Simulation summary

ZnInGaO4 (space group R3m), Co on Zn's site, ordered model, neutral, 3 unpaired electrons, averaged over directions
functional: PBEsol (partly with r²SCAN force constants) + T-matrix and Boltzmann transport
remark: the same calculation in r2SCAN missed its lab check; leaves out scattering by the defect's spin or reorientation; the real, disordered material conducts heat much less well; sensitive to a small gap between the defect's levels
lattice thermal conductivity κ<sub>L</sub> (300 K, 1e17 defects/cm³): 22.7 W/m-K
lattice component of the thermal conductivity at 300 K with 1 × 10¹⁸ defects per cm³: 22.7 W/m-K
lattice thermal conductivity (LTC) with 1 × 10^19 defects/cm^3 at T = 300 K: 22.7 W/m-K
κ<sub>L</sub> at 300 K with 1 × 10²⁰ defects/cm³: 22.4 W/m-K
lattice thermal conductivity (LTC) with 1 × 10^21 defects/cm^3 at T = 300 K: 20.5 W/m-K

α-Ga<sub>2</sub>O<sub>3</sub>, Cu interstitial defect (Cu<sub>i</sub>), +1 charge state, excluding phonon scattering by free carriers, isotropic average
functional: HSE06 (partly with r²SCAN force constants) + T-matrix and Boltzmann transport
remark: the same calculation in r2SCAN missed its lab check on dopants that give free carriers; the defect's scattering is probably a little low; rough, as an atom is too loosely held to be harmonic
lattice thermal conductivity κ<sub>L</sub> (300 K, 1e17 defects/cm³): 14.7 W/m-K
lattice component of the thermal conductivity at 300 K with 1 × 10¹⁸ defects per cm³: 14.6 W/m-K
lattice thermal conductivity (LTC) with 1 × 10^19 defects/cm^3 at T = 300 K: 14.3 W/m-K
κ<sub>L</sub> at 300 K with 1 × 10²⁰ defects/cm³: 12.1 W/m-K
lattice thermal conductivity (LTC) with 1 × 10^21 defects/cm^3 at T = 300 K: 7.03 W/m-K

cubic GaAs, Au-on-Ga substitution (AuGa), neutral defect with 2 unpaired electrons
functional: PBEsol (partly with r²SCAN force constants) + T-matrix and Boltzmann transport
remark: the same calculation in r2SCAN missed its lab check; leaves out scattering by the defect's spin or reorientation; rough, as its electronic state depends on the k-points
lattice thermal conductivity κ<sub>L</sub> (300 K, 1e17 defects/cm³): 35.7 W/m-K
lattice component of the thermal conductivity at 300 K with 1 × 10¹⁸ defects per cm³: 34.1 W/m-K
lattice thermal conductivity (LTC) with 1 × 10^19 defects/cm^3 at T = 300 K: 27.5 W/m-K
κ<sub>L</sub> at 300 K with 1 × 10²⁰ defects/cm³: 15.7 W/m-K
lattice thermal conductivity (LTC) with 1 × 10^21 defects/cm^3 at T = 300 K: 5.72 W/m-K

2H-AlN, Ni-on-Al substitution (NiAl), q = -2, S = 1/2, no electron-phonon scattering, defect density 1e20 cm⁻³, orientational average
functional: PBEsol (partly with r²SCAN force constants) + T-matrix and Boltzmann transport
remark: the same calculation in r2SCAN missed its lab check on dopants that give free carriers; the defect's scattering is probably a little low; leaves out scattering by the defect's spin or reorientation; sensitive to a small gap between the defect's levels
κ<sub>lat</sub> at 300 K with the defect modeled as a pure force-constant perturbation: 136 W/m-K

monoclinic ZrO<sub>2</sub> (space group P2<sub>1</sub>/c, no. 14), vacancy on O's site, 3-coordinated O site, charge state 0, 1×10^20 defects per cm³, lattice parameters ordered a < b < c
functional: PBEsol (partly with r²SCAN force constants) + T-matrix and Boltzmann transport
remark: the same calculation in r2SCAN missed its lab check; the change in the bonds probably reaches beyond the atoms calculated; the host's anharmonic force constants fit less well than usual; a lower structure may have been missed; this charge state may not be the stable one
lattice thermal conductivity along the a axis at 300 K: 9.48 W/m-K
b-axis lattice thermal conductivity κ<sub>lat</sub> at 300 K: 10.9 W/m-K
lattice thermal conductivity perpendicular to the ab plane at 300 K: 8.41 W/m-K

zinc-blende GeSi (space group F-43m), Ag on Ge's site, ordered model, charge -1, no free-carrier scattering, 1e20 defects/cm³
functional: HSE06 (partly with r²SCAN force constants) + T-matrix and Boltzmann transport
remark: the same calculation in r2SCAN missed its lab check on dopants that give free carriers; rough, as its electronic state depends on the k-points; the real, disordered material conducts heat much less well; the force constants are rough
phonon thermal conductivity at 300 K with the defect's mass mismatch but unchanged force constants: 97.5 W/m-K
κ<sub>lat</sub> at 300 K with the defect modeled as a pure force-constant perturbation: 33.3 W/m-K

zincblende InP (space group F-43m, no. 216), Pt interstitial defect (Pt<sub>i</sub>), N<sub>defect</sub> = 1E+20 cm-3, zero defect charge
functional: r²SCAN + T-matrix and Boltzmann transport
remark: this method missed its lab check; rough, as an atom is too loosely held to be harmonic
κ<sub>ph</sub> at 300 K for a 20 nm phonon-boundary scattering length: 3.04 W/m-K
κ<sub>ph</sub> at 300 K for a 100 nm phonon-boundary scattering length: 5.25 W/m-K
κ<sub>ph</sub> at 300 K for a 1000 nm phonon-boundary scattering length: 7.35 W/m-K

c-In<sub>2</sub>O<sub>3</sub>, B-on-In substitution (BIn), In site with C2 symmetry, +2 charge state, B off-center, free-carrier scattering neglected, defect concentration 1×10²⁰ cm⁻³
functional: HSE06 (partly with r²SCAN force constants) + T-matrix and Boltzmann transport
remark: the same calculation in r2SCAN missed its lab check on dopants that give free carriers; the defect's scattering is probably a little low
κ<sub>ph</sub> at 300 K for a 20 nm phonon-boundary scattering length: 3.09 W/m-K
κ<sub>ph</sub> at 300 K for a 100 nm phonon-boundary scattering length: 4.64 W/m-K
κ<sub>ph</sub> at 300 K for a 1000 nm phonon-boundary scattering length: 7.39 W/m-K

c-Si, substitutional Rh (RhSi), neutral charge state with 1 unpaired electron
functional: PBEsol (partly with r²SCAN force constants) + T-matrix and Boltzmann transport
remark: the same calculation in r2SCAN missed its lab check; leaves out scattering by the defect's spin or reorientation; rough, as it's largely extrapolated to long waves; rough, as its electronic state depends on the k-points
lattice thermal conductivity (LTC) with 1 × 10^21 defects/cm^3 at T = 300 K: 13.5 W/m-K

zinc-blende ZnSe (space group F-43m), Sb on Se's site, charge -1, no free-carrier scattering, 1e20 defects/cm³
functional: HSE06 (partly with r²SCAN force constants) + T-matrix and Boltzmann transport
remark: the same calculation in r2SCAN missed its lab check on dopants that give free carriers; the defect's scattering is probably a little low; the change in the bonds probably reaches beyond the atoms calculated
κ<sub>lat</sub> at 300 K with the defect modeled as a pure force-constant perturbation: 15.9 W/m-K

cubic BAs (space group F-43m, no. 216), W interstitial defect (W<sub>i</sub>), charge state q = 0
functional: r²SCAN + T-matrix and Boltzmann transport
remark: this method missed its lab check; rough, as a distortion around the defect is nearly unstable
lattice thermal conductivity κ<sub>L</sub> (300 K, 1e17 defects/cm³): 1380 W/m-K
lattice component of the thermal conductivity at 300 K with 1 × 10¹⁸ defects per cm³: 948 W/m-K
lattice thermal conductivity (LTC) with 1 × 10^19 defects/cm^3 at T = 300 K: 290 W/m-K
κ<sub>L</sub> at 300 K with 1 × 10²⁰ defects/cm³: 72.4 W/m-K

rutile SnO<sub>2</sub>, La-on-Sn substitution (LaSn), net charge -1 per defect, number density 1 x 10^20/cm^3, scattering by free charge carriers excluded
functional: PBEsol (partly with r²SCAN force constants) + T-matrix and Boltzmann transport
remark: the same calculation in r2SCAN missed its lab check on dopants that give free carriers; the defect's scattering is probably a little low
lattice thermal conductivity perpendicular to the c axis at 300 K: 22.6 W/m-K
phonon thermal conductivity parallel to the c-axis at T = 300 K: 31.9 W/m-K